Computed values

## scandium aluminate perovskite, arsenic at the oxygen position (As_{O}) (site 1 of 2), 1/24 substitution
PBEsol results
computed maximum bandgap in the neighbourhood of the Fermi energy: 1.734 eV
computed energy gap between occupied and unoccupied states: 0.542 eV

## Ag2AlTe3 (Cc, #9), (010) surface plane, d_slab = 19.9 Å
v2-sregTM results
work function: 5.47 eV

## ordered LaIn0.5Ga0.5 (P4/mmm, #123), zinc at the gallium position (Zn_{Ga}), 1/8 substitution
HSE06 results
substitution energy E_sub: 0.46 eV

## Fe2CoB2 (P4/mbm, #127), (101) surface plane, d_slab = 3.8 Å
HSE06 results
remark: doubtful
work function: 4.47 eV